clean Cu(111), reaction HfCp2Cl2 → Hf(C5H5)2Cl* + Cl* (HfCp2Cl2 = dichlorobis(cyclopentadienyl)hafnium) at a full inhibitor layer of acetylacetone (enol) (bound by Hacac → C5H7O2* + ½ H2; 2.7 per nm²), less one molecule per cell,, slab cell with a surface area of 1.48 nm² | r2SCAN+rVV10 (remark: the inhibitors move aside, over an unknown barrier) | TS bond length of the reacting Hf–Cl pair: 3.28 Å | TS bond length of the reacting Hf–Cu pair: 3.20 Å | TS bond length of the reacting Cl–Cu pair: 2.51 Å
clean W(110), reaction HfCl4 → HfCl3* + Cl* at a full inhibitor layer of p-toluidine (bound by toluidine → C7H8N* + ½ H2; 2.0 per nm²), slab cell with a surface area of 1.48 nm² | r2SCAN+rVV10 (remark: an unconfirmed saddle) | TS bond length of the reacting Hf–Cl pair: 3.15 Å | TS bond length of the reacting Cl–W pair: 2.69 Å
clean Ru(0001), reaction HfCl4 → HfCl3* + Cl* at a full inhibitor layer of hexafluoroacetylacetone (enol) (bound by Hhfac → C5HO2F6* + ½ H2; 2.5 per nm²), slab cell with a surface area of 1.57 nm² | r2SCAN+rVV10 (remark: the inhibitors move aside, over an unknown barrier) | TS bond length of the reacting Hf–Cl pair: 3.12 Å | TS bond length of the reacting Hf–Ru pair: 3.98 Å | TS bond length of the reacting Cl–Ru pair: 2.62 Å
bare Pt(111), reaction HfCl4 → HfCl3* + Cl* at a full inhibitor layer of acetic acid (bound by AcOH → C2H3O2* + ½ H2; 7.2 per nm²), less one molecule per cell,, 1.67 nm² cell | r2SCAN+rVV10 (remark: an inhibitor lifts off the surface, over an unknown barrier; includes a rearrangement of the surface; the inhibitors move aside, over an unknown barrier) | TS bond length of the reacting Hf–Cl pair: 2.91 Å | TS bond length of the reacting Cl–Pt pair: 2.43 Å